## C$_6$H$_8$Cl$_6$Cu$_2$N$_4$ (P-1)
r2SCAN+D3(BJ) results
remark: not the ground state
largest spin moment on one atom: 0.579 μB

## TaMoWReSe$_8$ (Pmm2)
rVV10 results
formation energy: -0.46 eV/atom

## Sr$_2$Mg$_3$GaSn$_4$ (P-4m2)
r2SCAN results
volume: 27.6 Å³/atom

## GdPdGe (P-62m)
PBEsol+SOC results
density of states within about 0.2 eV of the Fermi level: 0.322 states/eV per atom
largest spin moment on one atom: 6.760 μB
largest orbital moment on one atom, in size: 0.037 μB

## SrCu (I4/mmm)
LAK results
remark: doubtful: it includes the strain energy of another functional's geometry
energy relative to the P63/mmc structure: 85.61 meV/atom

## Mn$_3$Ir$_4$Ga (Pmmm), -0.8% biaxial strain in the (001) plane
PBEsol results
remark: doubtful
lattice constant a: 3.536 Å
lattice constant b: 3.818 Å
lattice constant c: 7.754 Å
density: 15.92 g/cm³
mean distance to the nearest neighbour: 2.583 Å
shortest distance from Ga to its first shell of neighbours: 2.602 Å

## YAu$_4$Ag$_2$ (I4/mmm), -1% biaxial strain in the (001) plane
r2SCAN results
lattice constant a: 7.042 Å
lattice constant c: 5.416 Å
density: 13.51 g/cm³
mean distance to the nearest neighbour: 2.799 Å
shortest distance from Au to its first shell of neighbours: 2.794 Å
longest distance from Au to its first shell of neighbours: 3.352 Å

## C5H12Cl2N4OZn (P-1), at 3 GPa
PET-OMat-S+D3(BJ) (machine-learned potential) results
lowest optical phonon at the zone centre (negative if imaginary): 59.01 cm⁻¹

## Cd$_4$MgSe$_5$ (I-4)
MACE-MPA-0 (machine-learned potential) results
elastic constant C44: 20.14 GPa
Poisson's ratio (Hill average): 0.347
longitudinal speed of sound in a polycrystal: 3.439 km/s
transverse speed of sound in a polycrystal: 1.663 km/s
elastic Debye temperature: 179.9 K

## Cs2RhCl2Br4 (I4/mmm)
HSE06 results
net magnetic moment: 0.11 μB/atom

## TiNb$_2$Ge (Cmcm)
LDA+SOC results
density of states within about 0.2 eV of the Fermi level: 0.784 states/eV per atom

## BeAs$_2$ (C2/c), +1.6% biaxial strain in the (001) plane, other dimensions held
PBEsol results
energy relative to the unstrained cell: 5.135 meV/atom
mean in-plane stress, positive in tension: 2.680 GPa